DFT results

compound, symmetry, system, theory, remark, result
rock-salt InSe, -, "Be at the In position, 1-in-16 replacement", PBEsol, -, lattice constant a 5.796 Å; ⟨d⟩ from the doped site to its 6 NNs 2.774 Å; atomic volume change ΔΩ/Ω0 -0.740 %
MgZrPdZn, F-43m, "(110) surface, 9.2 Å film", HISS, -, "near-Fermi-level density of states (DOS, window half-width ≈ 0.2 eV) 0.433 states/eV per atom"
Ru2Mo2CN, Pm, -, PBEsol, doubtful: it relaxed to a cell whose proportions differ from the given one's by over 8%, "near-Fermi-level density of states (DOS, window half-width ≈ 0.4 eV) 0.615 states/eV per atom"
NiFr2Cl6, Fm-3m, -, r2SCAN, -, V/N 31.6 Å³ per atom
ZrSnTe4, -, sheet, HSE12s, -, calculated band gap Eg 0.00 eV
Sn3C5, P-43m, -, r2SCAN, -, formation enthalpy 1.15 eV/atom
Mg2SeTe, I-42d, -, r2SCAN, -, V/N 29.8 Å³ per atom
NiCo2S4, I41/amd, "Fe substituting for Ni, 1 in 4", r2SCAN, -, substitution energy E_sub 0.90 eV
BiCdRbBr5Cl, P1, -, r2SCAN, -, formation enthalpy -1.34 eV/atom
CaCoNi2Ga4, R-3m, "(11-20) surface, 6.0 Å film", HSE12s, doubtful: it includes the strain energy of another functional's geometry, surface energy per unit area 1.25 J/m^2
SnNi2Sr2Si3, Cm, -, HSE06, -, calculated band gap Eg 0.00 eV
Al13Ba7, P-3m1, "In at the Al position (11-fold site), 1-in-26 replacement", optPBE-vdW, -, "near-Fermi-level density of states (DOS, window half-width ≈ 0.4 eV) 0.490 states/eV per atom"
ScHfGe2Sb2, Imma, -, PET-OMAD-S (machine-learned potential), -, V/N 20.5 Å³ per atom
AlGa3BAs5, Cm, "(010) slab, film 3.9 angstroms in thickness", mBEEF, -, EA 3.83 eV
Pt4Pd3Ni, C2/m, "neutral Pd-on-Pt antisite (next to 1 Ni, 7 Pd and 4 Pt), 32-atom cell, from the pure elements", SOGGA, doubtful: it includes the strain energy of another functional's geometry, energy of formation 0.07 eV
CrPO5, Cc, "W at the Cr position, 1-in-4 replacement", mBEEF, -, total spin moment ms of the cell 4 μB; largest local magnetic moment (spin contribution) 1.977 μB